At the HSE06 level, P at an interstitial site in triclinic Ge$_{4}$SeS$_{3}$ in No. 2 (alloy with an ordered atomic arrangement) shows a distance from the P atom to its nearest neighbour, S (charge +3) of 2.10 Å, a distance from the P atom to its nearest neighbour, S (charge +1) of 2.08 Å and a distance from the P atom to its nearest neighbour, S (charge -1) of 2.04 Å.